| Formula | System | Theory | Remark | Al 2p3/2 core-electron binding energy (CEBE) from the adsorbate-free substrate's vacuum level on a scale anchored to one measured line [eV] |
|---|---|---|---|---|
| bare, unpassivated (0001) surface of the α polymorph of Al2O3 | surface Al atom (bonded to 3 O, and to Cl of the adsorbate; 0.5 Å above the adsorbate-free surface's top heavy atom) beside reacted SiMeCl3 (split into CH3Cl2Si (on Al and O) and Cl (on Al)), adsorption density 0.73 nm⁻² | HSE06 ΔSCF on r2SCAN+rVV10 geometries | its lab check passed, but had no case like this; its calibration, in a metal, may not carry over; other products may be lower | 77.82 |